First-principles data

1. H–Si(100)(2×1) with one Si–H bond per dimer atom, C atom (in C10H24MoN3; bonded to 3 H and C; one of 6 alike) of the adsorbed product of the step Si-H* + Mo(NtBu)2(NMe2)2 → Si-Mo(NtBu)2(NMe2)* + HNMe2, 0.85 nm⁻² coverage: r2SCAN+rVV10 (remark: the product may have lower forms) C–H bond length 1.09 Å, interatomic distance between bonded C atoms 1.53 Å, height h above the top non-H atom of the adsorbate-free slab 3.7 Å
2. gaseous AlEt3(OMe2): PBE0-D3(BJ) electric dipole moment 4.54 D, HOMO level -6.24 eV, computed energy difference between the LUMO and the HOMO 5.80 eV, E_ZPE 724.1 kJ/mol, standard-state entropy at 298 K 544 J/(mol K), harmonic IR peak position of the most intense band 3016 cm⁻¹
3. an adlayer of atomic Al on Al/Ir-terminated IrAl(110), 1.02 nm² cell: rev-vdW-DF2 eΦ at an adsorbate coverage of 1.0 per nm² 4.76 eV, mean net charge per adsorbate from Bader analysis, coverage 1.0 per nm² 1.16 e, eΦ at an adsorbate coverage of 3.9 per nm² 4.16 eV, mean net charge per adsorbate from Bader analysis, coverage 3.9 per nm² 1.07 e, eΦ at an adsorbate coverage of 9.8 per nm² 4.29 eV, mean net charge per adsorbate from Bader analysis, coverage 9.8 per nm² 0.59 e
4. gas-phase reaction Ni(EtCp)2 → NiH(EtCp) + cyclo[C(CHCH3)CHCHCHCH]: ωB97M(2)//ωB97M-V (remark: the same calculation in ωB97M-V missed its lab check on main-group barriers; the saddle lies below the separated products; a bond opens before this saddle, over an unknown barrier) ΔH‡_298 (single step) 233.1 kJ/mol
5. β-Si3N4, V_N–Ge_Si center, 3-coordinate N site, mean N–Si bond length 1.74 Å, spin-only moments 1 μB (charge -2) and 0 μB (charge -3), charge -2 in a higher-lying local minimum: DD-r2SCAN (remark: it has rearranged away from the named sites) configuration-coordinate difference ΔQ between the q = -2 and q = -3 equilibrium geometries 2.70 amu^½ Å, maximum ionic displacement between the -2 and -3 charge states 0.27 Å
6. the reaction Al(N(CH3)2)(Cp)* → Al(Cp)* + N(CH3)2* on Al-terminated γ-TiAl(110): harmonic transition-state theory on RPBE//rev-vdW-DF2 base-10 logarithm of the forward reaction rate constant in s⁻¹ at 200 °C 4.8, base-10 logarithm of the forward reaction rate constant in s⁻¹ at 300 °C 6.3, base-10 logarithm of the forward reaction rate constant in s⁻¹ at 400 °C 7.4, log10 of the reverse rate coefficient in s⁻¹ per surface site at 300 °C, for unit coverages of the reacting species 6.6
7. gas-phase reaction NH3 + Si(CH3)(OSiH3)3 → CH4 + Si(NH2)(OSiH3)3, second reactant: a molecular model of a methyl; surface modeled: a low-k organosilicate: ωB97X-D3(BJ) d(H-N) for the reacting bond of reactant 1 1.01 Å, BO_Mayer(H–N) of the reacting bond in reactant 1 1.00, R_Si–C (reacting bond in reactant 2) 1.84 Å, second-reactant Mayer bond order for the Si–C bond that undergoes reaction 1.22, q(Si) (Hirshfeld, reacting atom of reactant 2) 0.57 e
8. AlMe2Cl adsorbed on α-cristobalite SiO2(101) with 4.9 NH2 per nm², 0.61 intact molecules per nm²: RPBE-D3//r2SCAN+rVV10 (remark: not checked against measurements; counts from the monomer, though the vapour can be largely dimers; the surface is metastable, as it has a lower form) adsorbate binding energy Eb (more negative = stronger binding) -1.62 eV